Computed values

4H-SiC (space group P63mc), As on C's site, 4H polytype, hexagonal (h) C site, charge +1, no free-carrier scattering, 1e20 defects/cm³, averaged over directions; HSE06 (partly with r²SCAN force constants) + T-matrix and Boltzmann transport (remark: the same calculation in r2SCAN missed its lab check on dopants that give free carriers; the defect's scattering is probably a little low); phonon thermal conductivity at 300 K with defect-induced force-constant changes but no mass difference 349 W/(m·K)
zinc-blende GaAs (space group F-43m), P on Ga's site, charge +1, 1 unpaired electron, no free-carrier scattering; HSE06 (partly with r²SCAN force constants) + T-matrix and Boltzmann transport (remark: the same calculation in r2SCAN missed its lab check on dopants that give free carriers; the defect's scattering is probably a little low; leaves out scattering by the defect's spin or reorientation; from a small supercell, whose images affect the defect strongly); lattice contribution to the thermal conductivity at 300 K with 1 × 10¹⁷ defects per cm³ 45.9 W/(m·K); lattice thermal conductivity at 300 K for a defect concentration of 1 × 10¹⁸ cm⁻³ 43.6 W/(m·K); phononic thermal conductivity at 300 K with 1 × 10¹⁹ defects per cubic centimetre 33.9 W/(m·K); phononic thermal conductivity at 300 K with 1 × 10²⁰ defects per cubic centimeter 17.4 W/(m·K); phonon thermal conductivity at 300 K and a defect density of 1 × 10²¹ cm⁻³ 5.41 W/(m·K)
zincite (ZnO), F substituting for O (F(O)), charge +1, no free-carrier scattering, averaged over directions; PBEsol (partly with r²SCAN force constants) + T-matrix and Boltzmann transport (remark: the same calculation in r2SCAN missed its lab check on dopants that give free carriers; the defect's scattering is probably a little low); lattice contribution to the thermal conductivity at 300 K with 1 × 10¹⁷ defects per cm³ 46.4 W/(m·K); lattice thermal conductivity at 300 K for a defect concentration of 1 × 10¹⁸ cm⁻³ 46.3 W/(m·K); phononic thermal conductivity at 300 K with 1 × 10¹⁹ defects per cubic centimetre 45.3 W/(m·K); phononic thermal conductivity at 300 K with 1 × 10²⁰ defects per cubic centimeter 38.8 W/(m·K); phonon thermal conductivity at 300 K and a defect density of 1 × 10²¹ cm⁻³ 22.2 W/(m·K)
α-GaN, Si substituting for N (Si(N)), charge -1, no free-carrier scattering, averaged over directions; PBEsol (partly with r²SCAN force constants) + T-matrix and Boltzmann transport (remark: the same calculation in r2SCAN missed its lab check on dopants that give free carriers; the defect's scattering is probably a little low; the change in the bonds probably reaches beyond the atoms calculated); lattice contribution to the thermal conductivity at 300 K with 1 × 10¹⁷ defects per cm³ 224 W/(m·K); lattice thermal conductivity at 300 K for a defect concentration of 1 × 10¹⁸ cm⁻³ 221 W/(m·K); phononic thermal conductivity at 300 K with 1 × 10¹⁹ defects per cubic centimetre 196 W/(m·K); phononic thermal conductivity at 300 K with 1 × 10²⁰ defects per cubic centimeter 117 W/(m·K); phonon thermal conductivity at 300 K and a defect density of 1 × 10²¹ cm⁻³ 44.9 W/(m·K)
α-Ge, substitutional O atom (O(Ge)), charge -1, 1 unpaired electron, O relaxed off the site, like an interstitial beside a vacancy, no free-carrier scattering; r²SCAN + T-matrix and Boltzmann transport (remark: this method missed its lab check on dopants that give free carriers; leaves out scattering by the defect's spin or reorientation; rough, as it's largely extrapolated to long waves; rough, as an atom is too loosely held to be harmonic); phonon thermal conductivity at 300 K and a defect density of 1 × 10²¹ cm⁻³ 6.92 W/(m·K)
wurtzite BeO (space group P63mc, no. 186), F substituting for O (F(O)), charge +1, no free-carrier scattering, 1e20 defects/cm³, averaged over directions; PBEsol (partly with r²SCAN force constants) + T-matrix and Boltzmann transport (remark: the same calculation in r2SCAN missed its lab check on dopants that give free carriers; the defect's scattering is probably a little low); phonon thermal conductivity at 300 K with defect-induced force-constant changes but no mass difference 258 W/(m·K)
zinc blende BAs, H substituting for As (H(As)), neutral, H relaxed off the site; r²SCAN + T-matrix and Boltzmann transport (remark: this method missed its lab check); lattice contribution to the thermal conductivity at 300 K with 1 × 10¹⁷ defects per cm³ 1400 W/(m·K); lattice thermal conductivity at 300 K for a defect concentration of 1 × 10¹⁸ cm⁻³ 1080 W/(m·K); phononic thermal conductivity at 300 K with 1 × 10¹⁹ defects per cubic centimetre 386 W/(m·K); phononic thermal conductivity at 300 K with 1 × 10²⁰ defects per cubic centimeter 101 W/(m·K)
C (space group Fd-3m), W on C's site, neutral, 2 unpaired electrons; HSE06 (partly with r²SCAN force constants) + T-matrix and Boltzmann transport (remark: the same calculation in r2SCAN missed its lab check; leaves out scattering by the defect's spin or reorientation; from a small supercell, whose images affect the defect strongly); lattice contribution to the thermal conductivity at 300 K with 1 × 10¹⁷ defects per cm³ 2590 W/(m·K); lattice thermal conductivity at 300 K for a defect concentration of 1 × 10¹⁸ cm⁻³ 2380 W/(m·K); phononic thermal conductivity at 300 K with 1 × 10¹⁹ defects per cubic centimetre 1510 W/(m·K); phononic thermal conductivity at 300 K with 1 × 10²⁰ defects per cubic centimeter 431 W/(m·K)
cassiterite (SnO2), Zr substituting for Sn (Zr(Sn)), neutral, 1e20 defects/cm³, averaged over directions; PBEsol (partly with r²SCAN force constants) + T-matrix and Boltzmann transport (remark: the same calculation in r2SCAN missed its lab check); lattice thermal conductivity at 300 K with defect scattering from the mass difference only 37.5 W/(m·K); phonon thermal conductivity at 300 K with defect-induced force-constant changes but no mass difference 34.7 W/(m·K)
corundum (Al2O3), S substituting for O (S(O)), neutral, 1e20 defects/cm³, averaged over directions; r²SCAN + T-matrix and Boltzmann transport (remark: this method missed its lab check); phonon thermal conductivity kph at 300 K for a Casimir length of 20 nm 11.4 W/(m·K); phonon thermal conductivity kph at 300 K for a Casimir length of 100 nm 18.7 W/(m·K); phonon thermal conductivity kph at 300 K for a Casimir length of 1000 nm 28.0 W/(m·K)
wurtzite AlN (space group P63mc), Pt on Al's site, charge -3, Pt relaxed off the site, no free-carrier scattering, averaged over directions; PBEsol (partly with r²SCAN force constants) + T-matrix and Boltzmann transport (remark: the same calculation in r2SCAN missed its lab check on dopants that give free carriers; the defect's scattering is probably a little low); lattice contribution to the thermal conductivity at 300 K with 1 × 10¹⁷ defects per cm³ 307 W/(m·K); lattice thermal conductivity at 300 K for a defect concentration of 1 × 10¹⁸ cm⁻³ 281 W/(m·K); phononic thermal conductivity at 300 K with 1 × 10¹⁹ defects per cubic centimetre 196 W/(m·K); phononic thermal conductivity at 300 K with 1 × 10²⁰ defects per cubic centimeter 69.5 W/(m·K)
zinc blende GeSi (space group F-43m, no. 216), In substituting for Ge (In(Ge)), ordered model, charge -1, no free-carrier scattering, 1e20 defects/cm³; r²SCAN + T-matrix and Boltzmann transport (remark: this method missed its lab check on dopants that give free carriers; the real, disordered material conducts heat much less well); lattice thermal conductivity at 300 K with defect scattering from the mass difference only 85.9 W/(m·K); phonon thermal conductivity at 300 K with defect-induced force-constant changes but no mass difference 87.7 W/(m·K)
BN (space group F-43m, no. 216), Y substituting for B (Y(B)), neutral, 1e20 defects/cm³; PBEsol (partly with r²SCAN force constants) + T-matrix and Boltzmann transport (remark: the same calculation in r2SCAN missed its lab check; from a small supercell, whose images affect the defect strongly); phonon thermal conductivity kph at 300 K for a Casimir length of 20 nm 55.3 W/(m·K); phonon thermal conductivity kph at 300 K for a Casimir length of 100 nm 128 W/(m·K); phonon thermal conductivity kph at 300 K for a Casimir length of 1000 nm 202 W/(m·K)
beta-Ga2O3 (space group C2/m, no. 12), As substituting for Ga (As(Ga)), octahedral Ga site, charge +2, no free-carrier scattering, averaged over directions; r²SCAN + T-matrix and Boltzmann transport (remark: this method missed its lab check on dopants that give free carriers; the defect's scattering is probably a little low); lattice contribution to the thermal conductivity at 300 K with 1 × 10¹⁷ defects per cm³ 18.7 W/(m·K); lattice thermal conductivity at 300 K for a defect concentration of 1 × 10¹⁸ cm⁻³ 18.7 W/(m·K); phononic thermal conductivity at 300 K with 1 × 10¹⁹ defects per cubic centimetre 18.6 W/(m·K); phononic thermal conductivity at 300 K with 1 × 10²⁰ defects per cubic centimeter 17.3 W/(m·K); phonon thermal conductivity at 300 K and a defect density of 1 × 10²¹ cm⁻³ 12.0 W/(m·K)
ZnInGaO4 (space group R3m, no. 160), Pt substituting for Zn (Pt(Zn)), ordered model, charge +2, 2 unpaired electrons, no free-carrier scattering, averaged over directions; HSE06 (partly with r²SCAN force constants) + T-matrix and Boltzmann transport (remark: the same calculation in r2SCAN missed its lab check on dopants that give free carriers; the defect's scattering is probably a little low; leaves out scattering by the defect's spin or reorientation; the real, disordered material conducts heat much less well); lattice contribution to the thermal conductivity at 300 K with 1 × 10¹⁷ defects per cm³ 25.4 W/(m·K); lattice thermal conductivity at 300 K for a defect concentration of 1 × 10¹⁸ cm⁻³ 25.0 W/(m·K); phononic thermal conductivity at 300 K with 1 × 10¹⁹ defects per cubic centimetre 22.7 W/(m·K); phononic thermal conductivity at 300 K with 1 × 10²⁰ defects per cubic centimeter 15.6 W/(m·K); phonon thermal conductivity at 300 K and a defect density of 1 × 10²¹ cm⁻³ 7.01 W/(m·K)
zinc-blende InP (space group F-43m), Ca on In's site, charge -1, no free-carrier scattering; HSE06 (partly with r²SCAN force constants) + T-matrix and Boltzmann transport (remark: the same calculation in r2SCAN missed its lab check on dopants that give free carriers; the defect's scattering is probably a little low); lattice contribution to the thermal conductivity at 300 K with 1 × 10¹⁷ defects per cm³ 71.2 W/(m·K); lattice thermal conductivity at 300 K for a defect concentration of 1 × 10¹⁸ cm⁻³ 67.3 W/(m·K); phononic thermal conductivity at 300 K with 1 × 10¹⁹ defects per cubic centimetre 49.1 W/(m·K); phononic thermal conductivity at 300 K with 1 × 10²⁰ defects per cubic centimeter 24.8 W/(m·K); phonon thermal conductivity at 300 K and a defect density of 1 × 10²¹ cm⁻³ 9.61 W/(m·K)
B3 AlP, S substituting for P (S(P)), charge +1, no free-carrier scattering, 1e20 defects/cm³; PBEsol (partly with r²SCAN force constants) + T-matrix and Boltzmann transport (remark: the same calculation in r2SCAN missed its lab check on dopants that give free carriers; the defect's scattering is probably a little low); phonon thermal conductivity at 300 K with defect-induced force-constant changes but no mass difference 78.3 W/(m·K)
zinc blende InAs, Ti substituting for In (Ti(In)), charge +1, no free-carrier scattering, 1e20 defects/cm³; HSE06 (partly with r²SCAN force constants) + T-matrix and Boltzmann transport (remark: the same calculation in r2SCAN missed its lab check on dopants that give free carriers; the defect's scattering is probably a little low); phonon thermal conductivity at 300 K with defect-induced force-constant changes but no mass difference 18.5 W/(m·K)
AlSb (space group F-43m), N on Sb's site, neutral, 1e20 defects/cm³; PBEsol (partly with r²SCAN force constants) + T-matrix and Boltzmann transport (remark: the same calculation in r2SCAN missed its lab check); lattice thermal conductivity at 300 K with defect scattering from the mass difference only 26.5 W/(m·K); phonon thermal conductivity at 300 K with defect-induced force-constant changes but no mass difference 25.4 W/(m·K)
bixbyite In2O3 (space group Ia-3), Pt on In's site, S6-symmetric In site, charge +1, no free-carrier scattering, 1e20 defects/cm³; r²SCAN + T-matrix and Boltzmann transport (remark: this method missed its lab check on dopants that give free carriers); lattice thermal conductivity at 300 K with defect scattering from the mass difference only 12.4 W/(m·K)
zinc blende AlAs (space group F-43m, no. 216), interstitial Ni (Ni(i)), neutral; PBEsol (partly with r²SCAN force constants) + T-matrix and Boltzmann transport (remark: the same calculation in r2SCAN missed its lab check; rough, as an atom is too loosely held to be harmonic); lattice contribution to the thermal conductivity at 300 K with 1 × 10¹⁷ defects per cm³ 70.3 W/(m·K); lattice thermal conductivity at 300 K for a defect concentration of 1 × 10¹⁸ cm⁻³ 67.9 W/(m·K); phononic thermal conductivity at 300 K with 1 × 10¹⁹ defects per cubic centimetre 55.4 W/(m·K); phononic thermal conductivity at 300 K with 1 × 10²⁰ defects per cubic centimeter 28.7 W/(m·K); phonon thermal conductivity at 300 K and a defect density of 1 × 10²¹ cm⁻³ 11.2 W/(m·K)